At the r²SCAN level, V_O with added H near the a-HfO₂/a-Al₂O₃ interface (1.9 Å into the amorphous HfO2 from interface 1) (remark: one site in one model; a metastable level in HSE06; the passivant doesn't stay bonded at the defect; a nearby site is lower; a lower state of another sort isn't counted; includes a wider rearrangement of the stack; its depth differs with its charge; the same calculation in HSE06 missed its lab check) shows a (+3/+2) charge transition level above the VBM of amorphous HfO₂ of 3.96 eV and a (+2/+1) charge transition level above the VBM of amorphous HfO₂ of 0.04 eV.